Simulation summary

cleavage of free AlHI$_2$⁺ into AlHI and I with the charge retained on the I fragment
functional: ωB97M-V//ωB97X-D3(BJ)
remark: not checked against measurements
dissociation energy at 0 K: 4.41 eV

hydroxylated monoclinic ZrO2(-111), with 4.5 bridging OH per nm², reaction O-H* + Ru(EtCp)2 → O-Ru(EtCp)* + EtCpH (Ru(EtCp)2 = bis(ethylcyclopentadienyl)ruthenium) at a full inhibitor layer of butylphosphonic acid (bound by BuPO3H2 + OH* → PC4H10O3* + H2O; 4.5 per nm²), less one molecule per cell,, 1.33 nm² cell
functional: HSE06-D3(BJ)//r²SCAN+rVV10
remark: not checked against measurements; from a constrained structure, not a true saddle; the reference layer relaxed to a lower form
transition-state energy (relative to the separated reactants): 4.67 eV
activation barrier (from the adsorbed state): 5.64 eV
shift of the transition-state energy by the inhibitor (inhibited less uninhibited surface, each at its best site): 3.89 eV

amorphous InGaZnO4 (cooled at 270 K/ps), O atom (neighbours Zn at 1.93 Å (which has 4 O), Zn at 2.05 Å (4 O), In at 2.18 Å (6 O), In at 2.39 Å (6 O); 2.59 Å from the defect) at an O vacancy (charge 0; the missing O was bonded to 1 In, 1 Ga and 2 Zn; nearest metals Ga at 1.5 Å, Zn at 1.8 Å, In at 2.3 Å, Zn at 2.6 Å and Ga at 3.4 Å), 1 eV broadening, energy scale calibrated to ZnO's measured peak
functional: r²SCAN with half a core hole
remark: not checked against measurements; a learned potential made the glass; the structure isn't a minimum in HSE06; includes a lasting rearrangement of the glass
peak cross-section of the O K-edge absorption (1st of 3 peaks): 0.99 Mb
peak cross-section of the O K-edge absorption (2nd of 3 peaks): 0.84 Mb
peak cross-section of the O K-edge absorption (3rd of 3 peaks): 0.73 Mb

the reaction AlH(CH3)2Cl* + Ir(CO)3* → Al(CH3)2Cl* + IrH(CO)3* on Al/Ir-terminated IrAl(110)
functional: harmonic transition-state theory on r²SCAN+rVV10//rev-vdW-DF2
remark: the same calculation in rev-vdW-DF2 missed its lab check on barriers; a bond is so stretched that an adsorbate may be little more than its pieces
log10 of the forward rate constant in s⁻¹ (200 °C, per site at unit coverages): 1.3
log10 of the forward rate constant in s⁻¹ (300 °C, per site at unit coverages): 3.3
log10 of the forward rate constant in s⁻¹ (400 °C, per site at unit coverages): 4.7

W in Im-3m, Ti on W's site next to a vacancy of W, in the lowest form on its migration path
functional: PBEsol
remark: a rival form or path lies close; this method missed its lab check
relaxation volume: -6.1 Å³

Si(100)-(2×1) with 0.5 ML NH$_2$ and 0.5 ML H (one of each on every dimer, NH$_2$ all on one side of the row), band of the symmetric N-H stretch of weakly hydrogen-bonded NH2 bonded to Si (one mode per cell) at the reacting site after the step N-H* + SiMe3(NMe2) → N-SiMe3* + HNMe2, cell covering 1.2 square nanometres
functional: rev-vdW-DF2
remark: the product may have lower forms
mean length of the stretching bonds: 1.023 Å

hydrolysis of the Ge–Ge bond in the SiGe cluster model Ge(GeH$_3$)(SiH$_3$)(OH)-GeH$_3$ in aqueous solution, extra explicit H2O: 3, medium: pure water, mechanism: direct with no adduct, not the lowest path found
functional: r²SCAN-D4/SMD//B3LYP-D4
remark: this method missed its lab check; rough, as a constrained structure stands in for a saddle; ωB97M-V's barriers for Ge and SiGe are far above those from measured etch rates
Gibbs energy barrier at 25 °C (largest rise from the reactants or any minimum reached first): 144.7 kJ/mol

H_i defect in amorphous In-Zn oxide, cation ratio In:Zn = 1:3, 153-atom cell, configuration 3, Fermi energy at the conduction band edge, ½H$_2$ reference
functional: HSE06
remark: a learned potential made the glass; not checked against measurements
formation energy at the most stable site (charge +1): -1.67 eV
formation energy at the most stable site (charge -1, counting only the hydride at -1): 0.94 eV

ordered Hf$_{0.5}$Zr$_{0.5}$O$_2$ in Pc, No. 7, hydrogen interstitial defect next to a hydrogen interstitial defect (H$_{\mathrm{i}}$–H$_{\mathrm{i}}$), ordered alloy, lowest-energy configuration for each charge state
functional: r2SCAN
remark: not checked against measurements
transition level above valence band (0/-2): 3.18 eV
pressure coefficient of the transition level's height above the valence band (0/-2): 3 meV/GPa
pressure coefficient of the transition level's depth below the conduction band (0/-2): 10 meV/GPa

isolated neutral Br–Pb diatomic system, lowest potential curve found, separated-atom asymptote set to zero
functional: scalar-relativistic CCSD(T)
remark: not checked against measurements
interaction energy (0.5 Å apart): 3416.7 eV
interaction energy (0.6 Å apart): 1846.4 eV
interaction energy (0.7 Å apart): 1080.9 eV
interaction energy (0.8 Å apart): 658.4 eV
interaction energy (0.9 Å apart): 406.8 eV
interaction energy (1 Å apart): 255.6 eV

amorphous In-Zn mixed oxide with a molar In-to-Zn ratio of 1:1, In atom (bonded to 5 O; to 6 O without the defect; 2.75 Å from the defect) at interstitial H (charge -1; as a hydroxyl; nearest metals Zn at 2.7 Å, In at 2.7 Å, In at 2.8 Å, Zn at 2.8 Å and In at 3.0 Å)
functional: HSE06 on r²SCAN geometries
remark: such values missed their lab check, which had only other elements; a learned potential made the glass; it may ionize in a larger cell; metals trap two of the electrons, and in HSE06 such forms are almost never as stable as charge +1; includes a lasting rearrangement of the glass
quadrupole coupling C_Q of ¹¹⁵In: -347 MHz

clean ruthenium (0001) surface, hexanethiol adsorbed, 1.01 nm² slab cell, gas phase at 10 Pa
functional: transition-state theory on optB88-vdW//r²SCAN+rVV10
remark: not checked against measurements
log10 of the equilibrium fractional coverage by the intact molecule, ignoring reactions (250 °C): 0.0

amorphous SiO$_2$ with 4.1 OH/nm², reaction OH* + imidazole → N2C3H3* + H2O, 1.45 nm² slab cell, gas phase at 10 Pa
functional: transition-state theory on HSE06-D3(BJ)//r²SCAN+rVV10
remark: r2SCAN+rVV10 missed its lab check on sticking probabilities; one patch of a glass that a learned potential made; the adsorbed and transition states count from slightly different forms of the surface; the reference surface relaxed to a lower form; the slab has a lower form
Arrhenius activation energy of the reaction from the adsorbed state (250 °C): 2.10 eV
log10 of the rate constant of the reaction from the adsorbed state in s⁻¹ (250 °C): -8.9

free-standing GaSe monolayer with C at the Se site
functional: rev-vdW-DF2
remark: a lower bound, as the guest's own compounds aren't counted; not checked against measurements
formation energy when neutral (Ga-rich, with C from graphite): 2.99 eV
formation energy when neutral (Se-rich, with C from graphite): 4.05 eV

oxidative reaction between the HO$_2$⁻ ion and the Si–H bond of Si(GeH$_3$)$_3$–H (model cluster for SiGe) in aqueous medium, with 3 extra water molecules treated explicitly, 1 mol L⁻¹ etchant, oxidation via a multistep mechanism
functional: LC-ωPBE-D3(BJ)/SMD//B3LYP-D4
remark: this method missed its lab check; the change with temperature is unreliable
log10 of the Eyring rate per bond in s⁻¹ (80 °C, 1 mol/L of etchant): -6.4

m-phase Hf$_{0.5}$Zr$_{0.5}$O$_2$ (P21/c), Ge dopant at 6.25% of cation sites, non-charge-compensated O vacancies at 1.56% of O sites, zero external stress, random alloy modelled by one Hf$_{15}$Zr$_{15}$Ge$_2$O$_{63}$ SQS
functional: PBEsol
remark: not checked against measurements
shortest edge of the pseudocubic cell: 5.102 Å
middle edge of the pseudocubic cell: 5.179 Å
longest edge of the pseudocubic cell: 5.294 Å